Simulation summary

We ran one-shot HSE06 on r2SCAN+rVV10 orbitals and geometries on a substrate-free Hf0.5Zr0.5O2 film with a thickness of 5 cation layers, cut parallel to the (111) plane of the polar Pca21 crystal (Ps along c, interleaved Hf and Zr atomic layers, double-sided H2O adsorption, 6 per side per 45 Å² cell) (remark: not checked against measurements; some molecules are loosely bound and turn easily; sensitive to the arrangement of H; the k-mesh can miss a band edge) and found that its IP of the P+ surface is 5.19 eV, its ionization potential (IP) of the negative polar face is 7.95 eV, its electron affinity E_vac − EC on the side with positive bound polarization charge is 0.81 eV, its electron affinity (negative polarization face) is 3.56 eV and its calculated bandgap energy (counting any surface states) is 4.38 eV.

We ran HSE06 on r2SCAN+rVV10 geometries on aluminum replacing hafnium paired with a vacancy of oxygen at the 180-degree domain wall on (100) in polar orthorhombic (Pca21) HfO2 (no sign change of the tetragonal order parameter at the wall, polar sheets in register, charge +1 defect at (x, y, z) = (0, 0, 0) and (0.25, -0.25, -0.25) of the nonpolar parent cell, 3-fold O site, one such defect every 51 Å² of wall) (remark: not checked against measurements; uncorrected for its images' field, which can attract the wall) and found that its absolute value of the defect energy difference between the two domains is 0.568 eV.

When tetrakis(dimethylamido)hafnium adsorbed on a full inhibitor layer of bis(dimethylamino)dimethylsilane (bound by SiMe2(NMe2)2 + H* → SiC4H12N* + C2H7N; 3.1 per nm²), less one molecule per cell, on a-Ta2O5 slab with 4.7 surface OH per nm² (1.27 nm² of surface per supercell) is calculated with transition-state theory on r2SCAN+rVV10 (remark: not checked against measurements; one patch of a glass that a learned potential made; the slab has a lower form; with estimated vibrations), the Arrhenius E_des for intact molecular desorption at 250 °C is 0.84 eV, the log10 of the pre-exponential factor for molecular desorption in s⁻¹ at 250 °C is 19.1, the common logarithm of k_des in s⁻¹ for the molecularly adsorbed species leaving intact at 150 °C is 9.1, the common logarithm of k_des in s⁻¹ for the molecularly adsorbed species leaving intact at 250 °C is 11.0 and the common logarithm of k_des in s⁻¹ for the molecularly adsorbed species leaving intact at 350 °C is 12.3.

When a Ga atom (bonded to 4 O; 2.46 Å from the defect) at an O vacancy holding two H (charge +2; as one H on metal and a hydroxyl; the missing O was bonded to 1 Ga and 3 Zn; nearest metals Ga at 1.7 Å, Zn at 2.0 Å, Zn at 2.1 Å, Zn at 2.4 Å and Ga at 3.3 Å) in In-Ga-Zn oxide (amorphous, 1:3:6 metal atomic ratio) is calculated with LAK on r2SCAN geometries (remark: such values missed their lab check; a learned potential made the glass; includes a lasting rearrangement of the glass), the nuclear quadrupole coupling constant C_Q of ⁷¹Ga is 19.5 MHz.

When gaseous MoFCl3 (name: trichlorofluoromolybdenum) is calculated with ωB97M-V//ωB97X-D3(BJ), the positive-ion energy change on relaxing from the neutral's geometry is -0.27 eV and the change in anion energy upon geometry optimization from the neutral structure is -0.88 eV.

When rutile TiO2 with 1 Y for Ti and 1 Ta for Ti in 16 formula units (lowest arrangement found, stress-free, space group Cm, the ideal rutile cell's axes a ≤ b) is calculated with r2SCAN+rVV10 (remark: this method missed its lab check; the rutile cell can't hold a distortion that may lower it; functionals disagree on how polar it is; the cell is polar, so this may be a frozen ferroelectric's response; undoped rutile TiO2 comes out much too soft), the soft-mode frequency ωs in the a direction is 27 1/cm, the b-axis soft-mode frequency is 27 1/cm, the polar soft-mode frequency ωSM along c is 82 1/cm, the relative weight of the soft mode in the phonon part of the permittivity (E ∥ a) is 0.43, the soft-mode fraction of the ionic dielectric constant along b is 0.43 and the proportion of the ionic dielectric response along c arising from the soft phonon is 0.33.

We ran DFT-HSE06 on a tin-on-aluminum substitution in w-aluminum nitride and found that its nearest-neighbour Sn–N distance, charge state +1 is 2.01 Å, its Sn displacement from the ideal lattice site, charge state +1 is 0.01 Å, its nearest-neighbour Sn–N distance, charge state -1 is 2.14 Å and its Sn displacement from the ideal lattice site, charge state -1 is 0.08 Å.

We ran DFT-PBEsol on w-BeO:Mg with Mg at 25% of cation sites (fully relaxed Be36Mg12O48 supercell, one special quasi-random structure) (remark: not checked against measurements) and found that its ε11^S (static, ⊥ c) is 7.75, its κ33 (static, fixed strain) is 9.46, its in-plane optical dielectric constant (perpendicular to c) is 3.12 and its extraordinary component of the high-frequency dielectric tensor, E ∥ c is 3.18.

We ran ωB97M-V/SMD//B3LYP-D4 on the reaction of the silicon oxynitride model cluster Si(OSiH3)3-NHSiH3 with aqueous F⁻ to break the Si–N bond (3 added explicit waters, c(etchant) = 1 mol/L, along the associative path) (remark: this method missed its lab check; the change with temperature is unreliable; ωB97M-V's Si-N barriers are far below those from measured etch rates) and found that its ΔG‡(80 °C, largest rise from reactants or any earlier minimum) is 97.9 kJ/mol and its log10 of the pseudo-first-order Eyring rate constant per bond in s⁻¹ at 80 °C and 1 mol/L etchant is -1.6.

We ran DD-PBE0 on missing oxygen atom in the amorphous InGaZnO4 network (168-atom cell, configuration 4, Fermi energy at the conduction band edge, ½O2 reference) (remark: a learned potential made the glass; not checked against measurements) and found that its combined formation (lowest) and long-range migration energy, E_f + Eb, in the +2 charge state is 4.61 eV.

We ran r2SCAN-D4//PBE0-D3(BJ) on the gas-phase reaction SiF3CH3 → CH3F + SiF2 (remark: the same calculation in ωB97M-V missed its lab check on main-group barriers) and found that its enthalpy barrier at 298 K for one step is 496.4 kJ/mol.

We ran r2SCAN+rVV10 on the reaction O-H* + HfI4 → O-HfI3* + HI at a full inhibitor layer of acetylacetone (enol) (bound by Hacac + OH* → C5H7O2* + H2O; 3.3 per nm²), less one molecule per cell, on a-HfO2 slab with 6.7 surface OH per nm² (1.19 nm² of surface per supercell) (remark: not checked against measurements; one patch of a glass that a learned potential made; the separated products may be too high) and found that its net reaction energy with reactants and products at infinite separation is -1.23 eV.

When the gas-phase DEA reaction GaCl3(C2H4) + e⁻ → GaCl2(C2H4) + Cl⁻ is calculated with CCSD(T)//ωB97X-D3(BJ) (remark: not checked against measurements), the minimum energy thermochemically required for the reaction at 0 K is 0.63 eV.

We ran TASK on near-interfacial H_i defect in an a-Al2O3/a-InGaZn4O7 stack (1.5 Å from interface 2 in a-Al2O3, bonded to 1 O for q = +1 and to 2 In for q = -1) (remark: one site in one model; shallow levels aren't counted) and found that its charge state stable throughout the band gap of amorphous InGaZn4O7 is 1 e.

We ran rev-vdW-DF2//r2SCAN+rVV10 on initially clean Pt(111) after adsorption of 22.5 H atoms per nm² (periodic surface cell, 0.80 nm² in area) (remark: a rebuilt layer, which a real surface needn't reach; r2SCAN+rVV10 missed its lab check on level shifts; r2SCAN+rVV10's magnetism here may be an artefact) and found that its vacuum level relative to the Fermi level is 4.97 eV and its shift in work function (ΔΦ) caused by the surface modification is -0.96 eV.

When bis(cyclopentadienyl)ruthenium adsorbed on a full inhibitor layer of aniline (bound by aniline → C6H6N* + ½ H2; 1.9 per nm²), less one molecule per cell, on Ru(0001) (clean surface) (lateral cell area 1.57 nm², under 10 Pa of gas) is calculated with transition-state theory on r2SCAN+rVV10 (remark: not checked against measurements; with estimated vibrations), the common logarithm of the fraction of sites occupied by the intact molecule at equilibrium at 250 °C, disregarding reactions is 0.0.